Calculated properties

InGaZnO4 in a low-density amorphous state at 5.53 g/cm³, In atom (neighbours O at 2.04, 2.15, 2.17, 2.21 and 2.26 Å; nearest metal In at 3.07 Å; 4.82 Å from the defect) at an O vacancy (charge +1; the missing O was bonded to 1 In and 2 Ga; nearest metals Ga at 1.7 Å, In at 1.8 Å, Ga at 2.5 Å, Zn at 3.4 Å and In at 3.4 Å) by LAK on r2SCAN geometries (remark: not checked against measurements; a learned potential made the glass; the isotropic part lacks core polarization; this form is never the stable one in HSE06) → isotropic hyperfine constant A_iso of ¹¹⁵In 119 MHz, principal ¹¹⁵In hyperfine coupling constant of least magnitude 115 MHz, ¹¹⁵In HFCC (intermediate-magnitude principal component) 115 MHz, A_max(¹¹⁵In) (hyperfine principal value of largest magnitude) 128 MHz
amorphous mixed oxide of indium, gallium and zinc in the atomic proportions 1:2:1, In atom (neighbours O at 2.12, 2.15, 2.21, 2.22, 2.27 and 2.27 Å; nearest metal Ga at 2.99 Å; 4.83 Å from the defect) at an O vacancy (charge +1; the missing O was bonded to 2 Ga and 1 Zn; nearest metals Ga at 1.6 Å, Zn at 2.6 Å, Ga at 2.7 Å, Ga at 2.9 Å and Ga at 3.1 Å) by LAK on r2SCAN geometries (remark: not checked against measurements; a learned potential made the glass; the isotropic part lacks core polarization; this form is never the stable one in HSE06) → isotropic hyperfine constant A_iso of ¹¹⁵In 62.3 MHz, principal ¹¹⁵In hyperfine coupling constant of least magnitude 60.0 MHz, ¹¹⁵In HFCC (intermediate-magnitude principal component) 60.3 MHz, A_max(¹¹⁵In) (hyperfine principal value of largest magnitude) 66.5 MHz
In-Ga-O in the amorphous phase (In:Ga at. ratio 1:1), In atom (neighbours O at 2.03, 2.05, 2.13 and 2.17 Å; nearest metal Ga at 3.29 Å; 4.56 Å from the defect) at an O vacancy holding two H (charge +1; as H2; the missing O was bonded to 3 Ga; nearest metals Ga at 1.8 Å, Ga at 2.2 Å, Ga at 2.3 Å, Ga at 3.3 Å and In at 3.4 Å) by LAK on r2SCAN geometries (remark: not checked against measurements; a learned potential made the glass; it may ionize in a larger cell; the isotropic part lacks core polarization; this form is never the stable one in HSE06) → isotropic hyperfine constant A_iso of ¹¹⁵In 54.2 MHz, principal ¹¹⁵In hyperfine coupling constant of least magnitude 53.4 MHz, ¹¹⁵In HFCC (intermediate-magnitude principal component) 53.6 MHz, A_max(¹¹⁵In) (hyperfine principal value of largest magnitude) 55.6 MHz
amorphous mixed oxide of indium, gallium and zinc in the atomic proportions 1:1:2, In atom (neighbours O at 2.12, 2.16, 2.17, 2.21, 2.24 and 2.26 Å; nearest metal Zn at 2.94 Å; 4.4 Å from the defect) at an O vacancy (charge +1; the missing O was bonded to 2 In, 1 Ga and 1 Zn; nearest metals Ga at 1.9 Å, In at 2.1 Å, Zn at 2.5 Å, In at 2.7 Å and Ga at 3.0 Å) by LAK on r2SCAN geometries (remark: not checked against measurements; a learned potential made the glass; the isotropic part lacks core polarization; this form is never the stable one in HSE06) → isotropic hyperfine constant A_iso of ¹¹⁵In 52.9 MHz, principal ¹¹⁵In hyperfine coupling constant of least magnitude 52.1 MHz, ¹¹⁵In HFCC (intermediate-magnitude principal component) 52.5 MHz, A_max(¹¹⁵In) (hyperfine principal value of largest magnitude) 54.2 MHz
amorphous In-Ga oxide (In:Ga = 2:1), In atom (neighbours O at 2.11, 2.13, 2.13 and 2.19 Å; nearest metal In at 3.25 Å; 2.06 Å from the defect) with the most spin in its sphere at an O vacancy (charge +1; the missing O was bonded to 4 In; nearest metals In at 2.1 Å, In at 2.1 Å, In at 2.4 Å, In at 2.4 Å and Ga at 3.8 Å) by LAK on r2SCAN geometries (remark: not checked against measurements; a learned potential made the glass; it may ionize in a larger cell; the isotropic part lacks core polarization) → isotropic hyperfine constant A_iso of ¹¹⁵In 1714 MHz, principal ¹¹⁵In hyperfine coupling constant of least magnitude 1660 MHz, ¹¹⁵In HFCC (intermediate-magnitude principal component) 1662 MHz, A_max(¹¹⁵In) (hyperfine principal value of largest magnitude) 1819 MHz
amorphous In-Zn oxide (In:Zn = 2:1), In atom (neighbours O at 2.06, 2.08, 2.10, 2.19 and 2.23 Å; nearest metal Zn at 3.20 Å; 4.65 Å from the defect) at an O vacancy (charge +1; the missing O was bonded to 1 In and 3 Zn; nearest metals Zn at 1.9 Å, Zn at 2.4 Å, In at 2.4 Å, Zn at 2.5 Å and In at 3.3 Å) by r2SCAN meta-GGA (remark: not checked against measurements; a learned potential made the glass; this method's Ga and In couplings were 30 to 70% too small in two measured radicals; the isotropic part lacks core polarization; this form is never the stable one in HSE06) → isotropic hyperfine constant A_iso of ¹¹⁵In -34.3 MHz, principal ¹¹⁵In hyperfine coupling constant of least magnitude -33.9 MHz, ¹¹⁵In HFCC (intermediate-magnitude principal component) -34.3 MHz, A_max(¹¹⁵In) (hyperfine principal value of largest magnitude) -34.7 MHz
amorphous mixed oxide of indium, gallium and zinc in the atomic proportions 4:2:3, In atom (neighbours O at 2.04, 2.08, 2.10, 2.11 and 2.25 Å; nearest metal Zn at 3.11 Å; 5.04 Å from the defect) at an O vacancy (charge +1; the missing O was bonded to 1 In, 1 Ga and 1 Zn; nearest metals Ga at 1.9 Å, Zn at 2.4 Å, In at 2.5 Å, Zn at 2.9 Å and In at 3.5 Å) by LAK on r2SCAN geometries (remark: not checked against measurements; a learned potential made the glass; it may ionize in a larger cell; the isotropic part lacks core polarization; this form is never the stable one in HSE06) → isotropic hyperfine constant A_iso of ¹¹⁵In 113 MHz, principal ¹¹⁵In hyperfine coupling constant of least magnitude 110 MHz, ¹¹⁵In HFCC (intermediate-magnitude principal component) 110 MHz, A_max(¹¹⁵In) (hyperfine principal value of largest magnitude) 119 MHz
amorphous mixed oxide of indium, gallium and zinc in the atomic proportions 1:3:6, In atom (neighbours O at 2.00, 2.09, 2.19, 2.22 and 2.25 Å; nearest metal Zn at 3.02 Å; 3.99 Å from the defect) at interstitial H (charge 0; as H on metal; nearest metals Zn at 1.8 Å, Zn at 1.8 Å, Zn at 2.1 Å, Zn at 2.4 Å and Ga at 3.0 Å) by r2SCAN meta-GGA (remark: a learned potential made the glass; the structure isn't a minimum in HSE06; this method's Ga and In couplings were 30 to 70% too small in two measured radicals; the isotropic part lacks core polarization; this form is never the stable one in HSE06) → isotropic hyperfine constant A_iso of ¹¹⁵In -45.2 MHz, principal ¹¹⁵In hyperfine coupling constant of least magnitude -43.7 MHz, ¹¹⁵In HFCC (intermediate-magnitude principal component) -45.6 MHz, A_max(¹¹⁵In) (hyperfine principal value of largest magnitude) -46.4 MHz
amorphous mixed oxide of indium, gallium and zinc in the atomic proportions 5:1:6, In atom (neighbours O at 2.02, 2.06, 2.14, 2.17 and 2.19 Å; nearest metal Ga at 3.07 Å; 2.64 Å from the defect) at an O vacancy (charge +1; the missing O was bonded to 1 In, 1 Ga and 2 Zn; nearest metals Ga at 1.7 Å, Zn at 1.8 Å, Zn at 2.0 Å, In at 2.6 Å and Zn at 3.3 Å) by r2SCAN meta-GGA (remark: not checked against measurements; a learned potential made the glass; this method's Ga and In couplings were 30 to 70% too small in two measured radicals; the isotropic part lacks core polarization; this form is never the stable one in HSE06) → isotropic hyperfine constant A_iso of ¹¹⁵In -48.9 MHz, principal ¹¹⁵In hyperfine coupling constant of least magnitude -43.8 MHz, ¹¹⁵In HFCC (intermediate-magnitude principal component) -50.4 MHz, A_max(¹¹⁵In) (hyperfine principal value of largest magnitude) -52.6 MHz
amorphous mixed oxide of indium, gallium and zinc in the atomic proportions 10:1:1, In atom (neighbours O at 2.08, 2.09, 2.14, 2.26 and 2.28 Å; nearest metal In at 3.20 Å; 2.19 Å from the defect) at an O vacancy (charge +1; the missing O was bonded to 4 In; nearest metals In at 2.2 Å, In at 2.2 Å, In at 2.3 Å, In at 2.3 Å and In at 3.4 Å) by r2SCAN meta-GGA (remark: not checked against measurements; a learned potential made the glass; it may ionize in a larger cell; this method's Ga and In couplings were 30 to 70% too small in two measured radicals; the isotropic part lacks core polarization; this form is never the stable one in HSE06) → isotropic hyperfine constant A_iso of ¹¹⁵In 422 MHz, principal ¹¹⁵In hyperfine coupling constant of least magnitude 404 MHz, ¹¹⁵In HFCC (intermediate-magnitude principal component) 405 MHz, A_max(¹¹⁵In) (hyperfine principal value of largest magnitude) 457 MHz
amorphous mixed oxide of indium, gallium and zinc in the atomic proportions 1:1:4, In atom (neighbours O at 2.16, 2.16, 2.20, 2.22, 2.23 and 2.31 Å; nearest metal Zn at 3.05 Å; 5.56 Å from the defect) at an O vacancy (charge +1; the missing O was bonded to 4 Zn; nearest metals Zn at 2.0 Å, Zn at 2.1 Å, Zn at 2.2 Å, Zn at 3.2 Å and Zn at 3.3 Å) by r2SCAN meta-GGA (remark: not checked against measurements; a learned potential made the glass; this method's Ga and In couplings were 30 to 70% too small in two measured radicals; the isotropic part lacks core polarization; this form is never the stable one in HSE06) → isotropic hyperfine constant A_iso of ¹¹⁵In 85.8 MHz, principal ¹¹⁵In hyperfine coupling constant of least magnitude 83.9 MHz, ¹¹⁵In HFCC (intermediate-magnitude principal component) 84.1 MHz, A_max(¹¹⁵In) (hyperfine principal value of largest magnitude) 89.5 MHz
In-Ga-O in the amorphous phase (In:Ga at. ratio 1:5), In atom (neighbours O at 2.07, 2.09, 2.10, 2.17 and 2.34 Å; nearest metal Ga at 3.26 Å; 5.02 Å from the defect) at an O vacancy (charge +1; the missing O was bonded to 1 In and 2 Ga; nearest metals Ga at 1.5 Å, Ga at 2.5 Å, In at 2.6 Å, In at 3.4 Å and Ga at 3.6 Å) by HSE06 on r2SCAN geometries (remark: not checked against measurements; a learned potential made the glass; this method's Ga and In couplings were 30 to 70% too small in two measured radicals; the isotropic part lacks core polarization; this form is never the stable one in HSE06) → isotropic hyperfine constant A_iso of ¹¹⁵In 96.0 MHz, principal ¹¹⁵In hyperfine coupling constant of least magnitude 92.0 MHz, ¹¹⁵In HFCC (intermediate-magnitude principal component) 93.0 MHz, A_max(¹¹⁵In) (hyperfine principal value of largest magnitude) 103 MHz
amorphous mixed oxide of indium, gallium and zinc in the atomic proportions 2:1:3, In atom (neighbours O at 2.09, 2.20, 2.24, 2.27 and 2.31 Å; nearest metal Zn at 2.96 Å; 1.83 Å from the defect) at an O vacancy holding one H (charge 0; as H on metal; the missing O was bonded to 2 In, 1 Ga and 1 Zn; nearest metals In at 1.7 Å, In at 1.8 Å, Ga at 2.5 Å, Zn at 2.6 Å and Zn at 3.2 Å) by r2SCAN meta-GGA (remark: not checked against measurements; a learned potential made the glass; this method's Ga and In couplings were 30 to 70% too small in two measured radicals; the isotropic part lacks core polarization; this form is never the stable one in HSE06) → isotropic hyperfine constant A_iso of ¹¹⁵In 1415 MHz, principal ¹¹⁵In hyperfine coupling constant of least magnitude 1352 MHz, ¹¹⁵In HFCC (intermediate-magnitude principal component) 1357 MHz, A_max(¹¹⁵In) (hyperfine principal value of largest magnitude) 1537 MHz
In-Zn-O in the amorphous phase (In:Zn at. ratio 5:1), In atom (neighbours O at 2.01, 2.10, 2.18, 2.22 and 2.22 Å; nearest metal Zn at 2.99 Å; 5.12 Å from the defect) at an O vacancy (charge +1; the missing O was bonded to 3 In; nearest metals In at 2.3 Å, In at 2.4 Å, In at 2.8 Å, In at 3.0 Å and In at 3.2 Å) by LAK on r2SCAN geometries (remark: not checked against measurements; a learned potential made the glass; it may ionize in a larger cell; the isotropic part lacks core polarization; this form is never the stable one in HSE06) → isotropic hyperfine constant A_iso of ¹¹⁵In 83.0 MHz, principal ¹¹⁵In hyperfine coupling constant of least magnitude 81.0 MHz, ¹¹⁵In HFCC (intermediate-magnitude principal component) 82.0 MHz, A_max(¹¹⁵In) (hyperfine principal value of largest magnitude) 85.0 MHz
amorphous mixed oxide of indium, gallium and zinc in the atomic proportions 2:3:1, In atom (neighbours O at 2.05, 2.09, 2.17, 2.22 and 2.23 Å; nearest metal Ga at 3.08 Å; 4.29 Å from the defect) at an O vacancy (charge +1; the missing O was bonded to 2 Ga and 1 Zn; nearest metals Ga at 1.8 Å, Ga at 1.8 Å, Zn at 2.7 Å, Ga at 3.5 Å and Zn at 3.5 Å) by LAK on r2SCAN geometries (remark: not checked against measurements; a learned potential made the glass; the isotropic part lacks core polarization; this form is never the stable one in HSE06) → isotropic hyperfine constant A_iso of ¹¹⁵In -38.8 MHz, principal ¹¹⁵In hyperfine coupling constant of least magnitude -37.8 MHz, ¹¹⁵In HFCC (intermediate-magnitude principal component) -38.4 MHz, A_max(¹¹⁵In) (hyperfine principal value of largest magnitude) -40.0 MHz
amorphous mixed oxide of indium, gallium and zinc in the atomic proportions 4:1:1, In atom (neighbours O at 2.07, 2.11, 2.12 and 2.29 Å; H at 2.40 Å; nearest metal Zn at 2.90 Å; 1.94 Å from the defect) at an O vacancy holding one H (charge 0; as H on metal; the missing O was bonded to 2 In, 1 Ga and 1 Zn; nearest metals Zn at 1.9 Å, In at 1.9 Å, Zn at 2.7 Å, In at 2.7 Å and In at 3.5 Å) by r2SCAN meta-GGA (remark: not checked against measurements; a learned potential made the glass; it may ionize in a larger cell; this method's Ga and In couplings were 30 to 70% too small in two measured radicals; the isotropic part lacks core polarization; this form is never the stable one in HSE06) → isotropic hyperfine constant A_iso of ¹¹⁵In 1502 MHz, principal ¹¹⁵In hyperfine coupling constant of least magnitude 1450 MHz, ¹¹⁵In HFCC (intermediate-magnitude principal component) 1452 MHz, A_max(¹¹⁵In) (hyperfine principal value of largest magnitude) 1604 MHz